Computed values

| Formula | Symmetry | Case | Method | Density of states within about 0.4 eV of the Fermi level [states/eV per atom] |
|---|---|---|---|---|
| Ni4CoSi10 | C2/m | Va_Ni^{0} (site 2 of 2), simulation box of 45 atoms | r2SCAN meta-GGA | 0.231 |
| Sn4In2CuAu | P3m1 | - | HSEsol | 0.416 |